First-principles data

crystal; symmetry; method; birefringence; index of refraction (n)
lanthanum bismuth fluoride (LaBiF6); Amm2; r2SCAN, of the electrons alone, at long wavelengths; 0.075; 1.744
K3HoSi2O7; P6_3/mcm; PBE0, of the electrons alone, at long wavelengths; 0.002; 1.599
Y9AlGe3S21; R3; r2SCAN, of the electrons alone, at long wavelengths; 0.047; 2.577
Ba5O(AsO4)3; P6_3/m; HSE06, on the structure from r2SCAN, of the electrons alone, at long wavelengths; 0.012; 1.692